Simulation summary

[DFT (r2SCAN)] MnHfN2 [P2/c, No. 13]: energy of formation = -1.3 eV per atom
[DFT-PBE] Hf3InH [Pm-3m, No. 221]: energy of formation = -0.2 eV per atom
[DFT (r2SCAN)] Ra2AuAs [Fm-3m]: energy of formation = -1.0 eV per atom
[DFT-PBE] Ba2V5O9 [P4/mmm, No. 123]: energy of formation = -2.5 eV per atom
[DFT (r2SCAN)] MnP-type NiSi [Pnma]: energy of formation = -0.5 eV per atom [experiment: formation enthalpy = -89.6 kJ/mol (298 K)]
[r2SCAN+rVV10] CsRbPbI6 [F-43m, No. 216]: energy of formation = -1.0 eV per atom
[DFT (r2SCAN)] YCuGe [P6_3/mmc, No. 194], spin-restricted: energy of formation = -0.8 eV per atom
[DFT (r2SCAN)] CeBeSi2 [Cmcm, No. 63]: energy of formation = -0.5 eV per atom
[DFT (r2SCAN)] GdAlGeH [P3m1, No. 156]: energy of formation = -0.5 eV per atom
[r2SCAN+rVV10] LaAcAg2As4 [Cmm2]: energy of formation = -1.0 eV per atom
[DFT-PBEsol] TlV2Se2 [I4/mmm, No. 139]: energy of formation = -0.5 eV per atom
[r2SCAN+D4] Bi2O3 [Pnma, No. 62]: energy of formation = -1.2 eV per atom [experiment: Bi2O3 (P21/c): formation enthalpy = -137.8 kcal/mol, or -1.195 eV/atom]